r2SCAN+rVV10 gives hexagonal LiBa₂CuAs₂ in P6̄m2, hexagonal an electrons per atom (filled shells, Ba 5p) of 6.0, a band centre from the valence band top (filled shells, Ba 5p) of -13.49 eV, an electrons per atom (filled shells, Cu 3d) of 9.8, a band centre from the valence band top (filled shells, Cu 3d) of -2.70 eV, an electrons per atom (filled shells, As 4s) of 1.8 and a band centre from the valence band top (filled shells, As 4s) of -9.94 eV.
DFT-r2SCAN predicts that monoclinic La₂P₃N₇ in C2/c, monoclinic has an electrons per atom (filled shells, N 2p) of 4.2 and a band centre from the valence band top (filled shells, N 2p) of -3.05 eV.
DFT-r2SCAN gives cubic Ta₃Fe in Pm3̄n, cubic an electrons per atom (filled shells, Ta 5d) of 4.1, a band centre from the Fermi level (filled shells, Ta 5d) of -2.11 eV, an electrons per atom (filled shells, Fe 3d) of 6.7 and a band centre from the Fermi level (filled shells, Fe 3d) of -2.31 eV.
DFT-r2SCAN predicts that monoclinic Sc₅Pt₂Ga₅ in C2/m, monoclinic has an electrons per atom (filled shells, Ga 4p) of 2.5 and a band centre from the Fermi level (filled shells, Ga 4p) of -2.63 eV.
DFT-r2SCAN predicts that orthorhombic SrZnOS in Pca2₁, orthorhombic has an electrons per atom (filled shells, Zn 3d) of 9.9, a band centre from the valence band top (filled shells, Zn 3d) of -4.91 eV, an electrons per atom (filled shells, O 2p) of 5.4, a band centre from the valence band top (filled shells, O 2p) of -2.40 eV, an electrons per atom (filled shells, S 3p) of 5.4 and a band centre from the valence band top (filled shells, S 3p) of -1.30 eV.
r2SCAN+U predicts that triclinic Ni₂CoMn₃(PO₄)₆ in P1, triclinic has an electrons per atom (filled shells, P 3p) of 1.0, a band centre from the valence band top (filled shells, P 3p) of -6.13 eV, an electrons per atom (filled shells, O 2p) of 5.1 and a band centre from the valence band top (filled shells, O 2p) of -3.97 eV.
DFT-r2SCAN gives trigonal Ti₁₀Sb₆P in P3̄1m, trigonal an electrons per atom (filled shells, P 3p) of 3.8 and a band centre from the Fermi level (filled shells, P 3p) of -4.23 eV.
DFT-r2SCAN gives NaAgGeF6 in P-31c an electrons per atom (filled shells, F 2p) of 5.6 and a band centre from the valence band top (filled shells, F 2p) of -4.10 eV.
DFT-r2SCAN predicts that perovskite LaInO₃ has an electrons per atom (filled shells, La 5d) of 1.1, a band centre from the valence band top (filled shells, La 5d) of -2.12 eV, an electrons per atom (filled shells, La 4f) of 0.2, a band centre from the valence band top (filled shells, La 4f) of -1.32 eV, an electrons per atom (filled shells, In 5s) of 0.5 and a band centre from the valence band top (filled shells, In 5s) of -4.70 eV.
DFT-r2SCAN gives monoclinic Cs₃Ge₉(NH₃)₂ in P2₁/c, monoclinic an electrons per atom (filled shells, Cs 5p) of 6.0, a band centre from the valence band top (filled shells, Cs 5p) of -9.21 eV, an electrons per atom (filled shells, Ge 4s) of 1.6, a band centre from the valence band top (filled shells, Ge 4s) of -7.07 eV, an electrons per atom (filled shells, Ge 4p) of 2.6 and a band centre from the valence band top (filled shells, Ge 4p) of -2.25 eV.
DFT-r2SCAN predicts that monoclinic AgAs₂ in P2₁/c, monoclinic has an electrons per atom (filled shells, Ag 4d) of 9.8, a band centre from the valence band top (filled shells, Ag 4d) of -4.41 eV, an electrons per atom (filled shells, As 4s) of 1.7, a band centre from the valence band top (filled shells, As 4s) of -11.20 eV, an electrons per atom (filled shells, As 4p) of 3.5 and a band centre from the valence band top (filled shells, As 4p) of -3.64 eV.
DFT-r2SCAN gives LiNb7O12 in P21/c an electrons per atom (filled shells, Nb 4d) of 3.1, a band centre from the valence band top (filled shells, Nb 4d) of -3.70 eV, an electrons per atom (filled shells, O 2p) of 4.9 and a band centre from the valence band top (filled shells, O 2p) of -4.88 eV.
r2SCAN+rVV10 predicts that MnNbTe5 in Cmcm has an electrons per atom (filled shells, Mn 3d) of 5.5, a band centre from the Fermi level (filled shells, Mn 3d) of -3.32 eV, an electrons per atom (filled shells, Nb 4d) of 4.3, a band centre from the Fermi level (filled shells, Nb 4d) of -2.74 eV, an electrons per atom (filled shells, Te 5s) of 1.9 and a band centre from the Fermi level (filled shells, Te 5s) of -11.38 eV.
r2SCAN+U+rVV10 predicts that CrI2F2 in Cmmm has an electrons per atom (filled shells, Cr 3d) of 4.1, a band centre from the Fermi level (filled shells, Cr 3d) of -4.08 eV, an electrons per atom (filled shells, I 5p) of 5.0, a band centre from the Fermi level (filled shells, I 5p) of -2.85 eV, an electrons per atom (filled shells, F 2p) of 5.6 and a band centre from the Fermi level (filled shells, F 2p) of -6.51 eV.
r2SCAN+rVV10 predicts that rhombohedral Ag₃BiSe₃ in R3c, rhombohedral has an electrons per atom (filled shells, Ag 4d) of 9.8, a band centre from the valence band top (filled shells, Ag 4d) of -4.24 eV, an electrons per atom (filled shells, Bi 6s) of 1.9, a band centre from the valence band top (filled shells, Bi 6s) of -11.23 eV, an electrons per atom (filled shells, Bi 6p) of 2.4 and an electrons per atom (filled shells, Se 4p) of 4.7.
DFT-r2SCAN predicts that tetragonal MgTi₂V in P4/mmm, tetragonal has an electrons per atom (filled shells, Ti 3d) of 3.0, a band centre from the Fermi level (filled shells, Ti 3d) of -1.38 eV, an electrons per atom (filled shells, V 3d) of 4.0 and a band centre from the Fermi level (filled shells, V 3d) of -1.51 eV.
DFT-r2SCAN predicts that TaNb2Ru in P4/mmm has an electrons per atom (filled shells, Ta 5d) of 4.0, a band centre from the Fermi level (filled shells, Ta 5d) of -2.07 eV, an electrons per atom (filled shells, Nb 4d) of 4.1, a band centre from the Fermi level (filled shells, Nb 4d) of -2.52 eV, an electrons per atom (filled shells, Ru 4d) of 7.3 and a band centre from the Fermi level (filled shells, Ru 4d) of -3.08 eV.
r2SCAN+rVV10 predicts that triclinic ZnGeF₄ in P1̄, triclinic has an electrons per atom (filled shells, F 2p) of 5.7 and a band centre from the valence band top (filled shells, F 2p) of -3.97 eV.
DFT-r2SCAN predicts that monoclinic Ca₆Al₂O in C2/m, monoclinic has an electrons per atom (filled shells, Al 3p) of 3.7, a band centre from the Fermi level (filled shells, Al 3p) of -0.99 eV, an electrons per atom (filled shells, O 2p) of 5.4 and a band centre from the Fermi level (filled shells, O 2p) of -5.21 eV.
r2SCAN+rVV10 predicts that C16H9BCl4F2N2O in P-1 has an electrons per atom (filled shells, O 2p) of 4.1, a band centre from the valence band top (filled shells, O 2p) of -4.71 eV, an electrons per atom (filled shells, N 2p) of 3.5, a band centre from the valence band top (filled shells, N 2p) of -6.12 eV, an electrons per atom (filled shells, Cl 3p) of 5.0 and a band centre from the valence band top (filled shells, Cl 3p) of -4.01 eV.
DFT-r2SCAN gives tetragonal PmCuOS in P4/nmm, tetragonal an electrons per atom (filled shells, S 3p) of 4.9 and a band centre from the valence band top (filled shells, S 3p) of -3.86 eV.
DFT-r2SCAN predicts that TcPt3 in I4/mmm has an electrons per atom (filled shells, Tc 4d) of 6.0, a band centre from the Fermi level (filled shells, Tc 4d) of -2.94 eV, an electrons per atom (filled shells, Pt 5d) of 8.9 and a band centre from the Fermi level (filled shells, Pt 5d) of -3.89 eV.
r2SCAN+rVV10 predicts that trigonal LiGaHfCl₆ in P3̄1c, trigonal has an electrons per atom (filled shells, Ga 4s) of 1.9, a band centre from the valence band top (filled shells, Ga 4s) of -2.58 eV, an electrons per atom (filled shells, Ga 4p) of 0.8, an electrons per atom (filled shells, Hf 5d) of 2.4, an electrons per atom (filled shells, Cl 3p) of 5.4 and a band centre from the valence band top (filled shells, Cl 3p) of -2.89 eV.
DFT-r2SCAN gives orthorhombic Mn₅Rh₆Sb in Immm, orthorhombic an electrons per atom (filled shells, Sb 5p) of 3.3 and a band centre from the Fermi level (filled shells, Sb 5p) of -4.94 eV.